[DFT-HSE06] VCu2(11-20) surface (P6/mmm), 8.3 Å thin film: work function = 4.8 eV
[vdW-DF3-opt1] Au6In2Sn(010) surface (C2/m), 8.0 Å thin film: work function = 4.8 eV
[HISS] Pt2Sn3 (R-3c), (11-20) surface, 10.2 Å film: work function = 4.3 eV
[DFT-r2SCAN] Ca5Zn4Ge, (110) surface slab, approximately 10 Å thick, indexed in the ordered unit cell, with Mg on the outermost Ca sites: work function = 3.7 eV
[DFT-HSE06] MgTi2C(11-20) surface (R-3m), 6.1 Å thin film: work function = 3.3 eV
[DFT-HSE06] SrCaNb2O6(100) surface (I-42m), 5.6 Å thin film: work function = 2.7 eV
[DFT-PBEsol] Ag2Cu3Al, (001) surface slab, approximately 13 Å thick, indexed in the ordered unit cell, with Pt on the outermost Ag sites: work function = 5.1 eV
[WC] ZrNiAl-type LaPdSn(10-10) surface, 19.7 Å thin film: work function = 2.8 eV
[DFT-PBEsol] FeCoPt2 (Cm), (010) surface, 5.4 Å film: work function = 4.8 eV
[r2SCAN+rVV10] NiAgZn4(100) surface (C2/m), 8.6 Å thin film: work function = 3.8 eV
[DFT-r2SCAN] Ti6C3N2(110) surface (C2/m), 8.7 Å thin film: work function = 2.9 eV
[DFT-r2SCAN] Ir3Co, (100) surface slab, approximately 8 Å thick, with Ni on the outermost Co sites (remark: doubtful): work function = 5.3 eV
[DFT-PBEsol] MnFeAl(100) surface (I4mm), 9.3 Å thin film (remark: doubtful): work function = 4.0 eV
[DFT-r2SCAN] WMoRu6(10-11) surface (P-3m1), 8.3 Å thin film: work function = 4.8 eV
[DFT-HSE06] Mn2FeSn(110) surface (F-43m), 8.4 Å thin film: work function = 4.1 eV
[DFT-r2SCAN] CoPdNi(100) surface (C2/m), 10.6 Å thin film: work function = 4.6 eV
[r2SCAN+rVV10] Ni3Cu7(110) surface (C2/m), 10.2 Å thin film: work function = 4.7 eV
[HSE12] SrMgAu5(100) surface (I-4m2), 3.6 Å thin film: work function = 4.6 eV
[vdW-DF-cx] ZrAu2, (110) surface slab, approximately 10 Å thick, with Cd on the outermost Au sites: work function = 4.2 eV
[DFT-r2SCAN] Ta4PtNi, (101) surface slab, approximately 8 Å thick, with Pd on the outermost Ni sites: work function = 4.6 eV
[DFT-HSE06] Sc3PtGa5 (P-62m), (10-10) surface, 17.2 Å film: work function = 3.9 eV
[DFT-HSE06] CaY8(110) surface (I4/mmm), 22.6 Å thin film: work function = 2.8 eV
[DFT (LDA)] Y2CuGa(110) surface (Fm-3m), 9.9 Å thin film: work function = 3.7 eV
[DFT-r2SCAN] V5Si3 (I4/mcm), (101) surface, 4.2 Å film: work function = 4.4 eV
[DFT-r2SCAN] SrCuZnGe2, (100) film, about 9 Å thick (on the ordered crystal's own axes), with Cd for the outermost Zn: work function = 3.8 eV
[HISS] BaPdGa, (110) film, about 10 Å thick (on the ordered crystal's own axes): work function = 2.3 eV
[DFT-PBEsol] Rh2CoAl(11-20) surface (P3m1), 8.0 Å thin film: work function = 4.5 eV
[DFT-PBEsol] W5Mo7(100) surface (C2/m), 20.0 Å thin film: work function = 4.7 eV
[DFT-PBEsol] Zr2Ni2Au(101) surface (P4/mbm), 10.4 Å thin film: work function = 3.6 eV
[DFT (LDA)] tetragonal GeP(110) surface, 12.5 Å thin film (remark: doubtful): work function = 4.7 eV
[DFT-r2SCAN] CrAl, (110) surface slab, approximately 11 Å thick, with In on the outermost Al sites (remark: doubtful): work function = 4.5 eV
[HSEsol] WMoGe4 (P4/mmm), (110) surface, 9.3 Å film: work function = 4.4 eV